Formula	Symmetry	System	Theory	Result	lab value
ScMnCo3Ni	R3m, no. 160	-	r2SCAN	theoretical density 7.20 g/cc; formation energy with respect to competing phases 3 meV per atom; cohesion energy 4.62 eV/atom; N(EF) 0.74 per eV per atom	-
LiYbAs	P-62m, no. 189	-	r2SCAN	theoretical density 7.02 g/cc; formation energy with respect to competing phases -52 meV per atom; cohesion energy 3.36 eV/atom; N(EF) 0.12 per eV per atom	-
CrWF6	R-3, no. 148	-	r2SCAN	theoretical density 5.73 g/cc; formation energy with respect to competing phases 146 meV per atom; cohesion energy 4.76 eV/atom	-
Ca2Sc3Ge2Si3	Cmcm, no. 63	-	PBE	theoretical density 3.58 g/cc; formation energy with respect to competing phases 67 meV per atom; cohesion energy 4.43 eV/atom; N(EF) 0.49 per eV per atom	-
HgAl2O4	C2/m, no. 12	-	r2SCAN	theoretical density 6.95 g/cc; formation energy with respect to competing phases -6 meV per atom; cohesion energy 5.20 eV/atom	-
manganese(II) molybdate	I41/a, no. 88	-	r2SCAN+U	theoretical density 5.19 g/cc; formation energy with respect to competing phases 37 meV per atom	MnMoO4 (monoclinic, C2/m): density 4.05 g/cm³ (298 K)
SrLaTiO4	I4mm, no. 107	-	r2SCAN	theoretical density 5.83 g/cc; formation energy with respect to competing phases 28 meV per atom; cohesion energy 6.48 eV/atom; N(EF) 0.26 per eV per atom	-
CaCuI3	P-3m1	-	r2SCAN+rVV10	theoretical density 4.70 g/cc; formation energy with respect to competing phases 26 meV per atom; cohesion energy 3.30 eV/atom	-
YMn2Co2	I4/mmm, no. 139	-	PBE	theoretical density 6.89 g/cc; cohesion energy 4.44 eV/atom; N(EF) 0.74 per eV per atom	-
FeNi3B5	Cmcm	-	r2SCAN	theoretical density 6.74 g/cc; formation energy with respect to competing phases 72 meV per atom; cohesion energy 5.66 eV/atom; N(EF) 0.29 per eV per atom	-
LiCoAs	P4/nmm, no. 129	-	r2SCAN	theoretical density 5.56 g/cc; N(EF) 0.62 per eV per atom	-
Th2UO6	Immm, no. 71	-	r2SCAN	theoretical density 10.28 g/cc; formation energy with respect to competing phases 10 meV per atom; cohesion energy 7.83 eV/atom	-
Lu3PdPt2Sn3	P-62m	-	r2SCAN	theoretical density 12.25 g/cc; formation energy with respect to competing phases -5 meV per atom; cohesion energy 5.31 eV/atom; N(EF) 0.37 per eV per atom	-
Li4Pt2PbSi	I-42d, no. 122	-	r2SCAN	theoretical density 9.24 g/cc; formation energy with respect to competing phases 2 meV per atom; cohesion energy 3.77 eV/atom; N(EF) 0.29 per eV per atom	-
Gd2ZnSb4	I-4m2, no. 119	-	r2SCAN	theoretical density 7.65 g/cc; formation energy with respect to competing phases 50 meV per atom; cohesion energy 3.58 eV/atom; N(EF) 0.31 per eV per atom	-
Ti4B4O	Pmmm, no. 47	NSP calculation	r2SCAN	theoretical density 4.78 g/cc; cohesion energy 6.54 eV/atom; N(EF) 0.338 per eV per atom	-
Mn3P	I-4, no. 82	-	r2SCAN	theoretical density 6.23 g/cc; formation energy with respect to competing phases 32 meV per atom; cohesion energy 3.65 eV/atom; N(EF) 0.58 per eV per atom	density 6.7 g/cm³
Co3Mn3W2O12	P1, no. 1	-	r2SCAN+U	theoretical density 6.74 g/cc; formation energy with respect to competing phases 35 meV per atom	-
ScNb4B6	Cmmm, no. 65	-	r2SCAN	theoretical density 6.62 g/cc; formation energy with respect to competing phases 0 meV per atom; cohesion energy 6.95 eV/atom; N(EF) 0.17 per eV per atom	-
Pt3Pb2Se2	R-3m, no. 166	-	r2SCAN	theoretical density 12.15 g/cc; formation energy with respect to competing phases 71 meV per atom; cohesion energy 4.32 eV/atom; N(EF) 0.23 per eV per atom	-
Ag3BiS3	P-1, no. 2	-	r2SCAN+rVV10	theoretical density 6.90 g/cc; formation energy with respect to competing phases 5 meV per atom; cohesion energy 3.27 eV/atom	-
Cr3HC2O2	P-6m2	-	PBE	theoretical density 5.44 g/cc; cohesion energy 5.27 eV/atom; N(EF) 0.14 per eV per atom	-
NaLa2(CO3)3F	P-6m2	-	r2SCAN	theoretical density 4.26 g/cc; formation energy with respect to competing phases -6 meV per atom; cohesion energy 6.19 eV/atom	-
Sm3SnC	Pm-3m, no. 221	-	r2SCAN	theoretical density 7.65 g/cc; formation energy with respect to competing phases -72 meV per atom; N(EF) 0.39 per eV per atom	-